Simulation summary

## SrAg₂SnSi (I4mm)
r2SCAN meta-GGA results
plasma energy: 5.34 eV
r.m.s. Fermi speed: 9.14 ×10⁵ m/s
bulk resistivity × electron mean free path: 16.0 ×10⁻¹⁶ Ω m²
smallest intraband plasma frequency: 4.90 eV
plasma frequency along the direction where it is highest: 6.12 eV
product of bulk resistivity and mean free path (ρ_0λ) along the optimal axis: 12.6 ×10⁻¹⁶ Ω m²

## semi-Heusler MnCuSb
r2SCAN meta-GGA results
plasma energy: 1.59 eV
r.m.s. Fermi speed: 4.54 ×10⁵ m/s
bulk resistivity × electron mean free path: 94.1 ×10⁻¹⁶ Ω m²

## Pt2AuZn6 (C2/m)
r2SCAN meta-GGA results
plasma energy: 6.49 eV
r.m.s. Fermi speed: 9.84 ×10⁵ m/s
bulk resistivity × electron mean free path: 12.2 ×10⁻¹⁶ Ω m²
smallest intraband plasma frequency: 5.92 eV
plasma frequency along the direction where it is highest: 7.48 eV
product of bulk resistivity and mean free path (ρ_0λ) along the optimal axis: 9.30 ×10⁻¹⁶ Ω m²

## YScMg₂ (P4/mmm)
r2SCAN meta-GGA results
plasma energy: 3.75 eV
r.m.s. Fermi speed: 3.78 ×10⁵ m/s
bulk resistivity × electron mean free path: 14.5 ×10⁻¹⁶ Ω m²
smallest intraband plasma frequency: 3.58 eV
plasma frequency along the direction where it is highest: 3.84 eV
product of bulk resistivity and mean free path (ρ_0λ) along the optimal axis: 14.2 ×10⁻¹⁶ Ω m²

## Zn2RhO4 (P4122)
r2SCAN meta-GGA results
plasma energy: 0.39 eV
r.m.s. Fermi speed: 0.69 ×10⁵ m/s
bulk resistivity × electron mean free path: 250 ×10⁻¹⁶ Ω m²
smallest intraband plasma frequency: 0.35 eV
plasma frequency along the direction where it is highest: 0.40 eV
product of bulk resistivity and mean free path (ρ_0λ) along the optimal axis: 230 ×10⁻¹⁶ Ω m²

## Sc₄Rh₃Al (P4/mmm)
r2SCAN meta-GGA results
plasma energy: 4.19 eV
r.m.s. Fermi speed: 4.90 ×10⁵ m/s
bulk resistivity × electron mean free path: 14.4 ×10⁻¹⁶ Ω m²
smallest intraband plasma frequency: 3.92 eV
plasma frequency along the direction where it is highest: 4.68 eV
product of bulk resistivity and mean free path (ρ_0λ) along the optimal axis: 12.0 ×10⁻¹⁶ Ω m²

## Ca₃Zn₂In₉ (Immm)
r2SCAN meta-GGA results
plasma energy: 4.48 eV
r.m.s. Fermi speed: 7.54 ×10⁵ m/s
bulk resistivity × electron mean free path: 19.5 ×10⁻¹⁶ Ω m²
smallest intraband plasma frequency: 4.26 eV
plasma frequency along the direction where it is highest: 4.73 eV
product of bulk resistivity and mean free path (ρ_0λ) along the optimal axis: 17.7 ×10⁻¹⁶ Ω m²

## NbCoGe (Pnma)
r2SCAN meta-GGA results
plasma energy: 1.53 eV
r.m.s. Fermi speed: 2.05 ×10⁵ m/s
bulk resistivity × electron mean free path: 45.2 ×10⁻¹⁶ Ω m²
smallest intraband plasma frequency: 1.31 eV
plasma frequency along the direction where it is highest: 1.78 eV
product of bulk resistivity and mean free path (ρ_0λ) along the optimal axis: 35.5 ×10⁻¹⁶ Ω m²

## SrIr₂Ge₂ (I4/mmm)
r2SCAN meta-GGA results
plasma energy: 4.03 eV
r.m.s. Fermi speed: 7.14 ×10⁵ m/s
bulk resistivity × electron mean free path: 22.4 ×10⁻¹⁶ Ω m²
smallest intraband plasma frequency: 3.45 eV
plasma frequency along the direction where it is highest: 4.98 eV
product of bulk resistivity and mean free path (ρ_0λ) along the optimal axis: 16.4 ×10⁻¹⁶ Ω m²

## RhCu₃Al₆ (P3m1)
r2SCAN meta-GGA results
plasma energy: 5.19 eV
r.m.s. Fermi speed: 9.94 ×10⁵ m/s
bulk resistivity × electron mean free path: 18.4 ×10⁻¹⁶ Ω m²
smallest intraband plasma frequency: 3.07 eV
plasma frequency along the direction where it is highest: 5.98 eV
product of bulk resistivity and mean free path (ρ_0λ) along the optimal axis: 13.9 ×10⁻¹⁶ Ω m²

## LaY₂Cu₂ (P4/mbm)
r2SCAN meta-GGA results
plasma energy: 3.43 eV
r.m.s. Fermi speed: 2.94 ×10⁵ m/s
bulk resistivity × electron mean free path: 13.3 ×10⁻¹⁶ Ω m²
smallest intraband plasma frequency: 3.38 eV
plasma frequency along the direction where it is highest: 3.53 eV
product of bulk resistivity and mean free path (ρ_0λ) along the optimal axis: 13.0 ×10⁻¹⁶ Ω m²

## Ni₆Ge₂B (P6̄2m)
r2SCAN meta-GGA results
plasma energy: 4.14 eV
r.m.s. Fermi speed: 3.79 ×10⁵ m/s
bulk resistivity × electron mean free path: 11.2 ×10⁻¹⁶ Ω m²
smallest intraband plasma frequency: 3.73 eV
plasma frequency along the direction where it is highest: 4.84 eV
product of bulk resistivity and mean free path (ρ_0λ) along the optimal axis: 8.26 ×10⁻¹⁶ Ω m²

## Zr2TaC3 (I4/mmm)
r2SCAN meta-GGA results
plasma energy: 5.45 eV
r.m.s. Fermi speed: 8.19 ×10⁵ m/s
bulk resistivity × electron mean free path: 13.6 ×10⁻¹⁶ Ω m²
smallest intraband plasma frequency: 5.36 eV
plasma frequency along the direction where it is highest: 5.63 eV
product of bulk resistivity and mean free path (ρ_0λ) along the optimal axis: 13.0 ×10⁻¹⁶ Ω m²

## NbFeRhPt (Pmmm)
r2SCAN meta-GGA results
plasma energy: 4.40 eV
r.m.s. Fermi speed: 5.61 ×10⁵ m/s
bulk resistivity × electron mean free path: 15.7 ×10⁻¹⁶ Ω m²
smallest intraband plasma frequency: 4.27 eV
plasma frequency along the direction where it is highest: 4.50 eV
product of bulk resistivity and mean free path (ρ_0λ) along the optimal axis: 14.2 ×10⁻¹⁶ Ω m²

## Sc₂ZrGaO (P4/mmm)
r2SCAN meta-GGA results
plasma energy: 3.67 eV
r.m.s. Fermi speed: 3.60 ×10⁵ m/s
bulk resistivity × electron mean free path: 13.7 ×10⁻¹⁶ Ω m²

## BiGe₄Te₅ (Immm)
r2SCAN+rVV10 results
plasma energy: 4.21 eV
r.m.s. Fermi speed: 7.21 ×10⁵ m/s
bulk resistivity × electron mean free path: 22.8 ×10⁻¹⁶ Ω m²
smallest intraband plasma frequency: 3.87 eV
plasma frequency along the direction where it is highest: 4.78 eV
product of bulk resistivity and mean free path (ρ_0λ) along the optimal axis: 19.6 ×10⁻¹⁶ Ω m²